Calculated properties

formula, symmetry, case, method, remark, ³⁵Cl isotropic hyperfine coupling constant [MHz], ³⁵Cl dipolar hyperfine constant T (A∥ = a_iso + 2T) [MHz]
4H-SiC, P63mc, "Cl on C's site next to P on Si's site, 4H polytype, charge +1, spin 1/2, on the hexagonal site of C and the hexagonal site of Si, about Cs symmetry, nucleus: Cl with 3 Si at 2.20 to 2.46 Å, part of the defect, 2.46 Å from the atom with the most spin", hybrid DFT (HSE06), the isotropic part lacks core polarization; in a test radical the isotropic part was over 25% off the all-electron value, 68.8, 2.21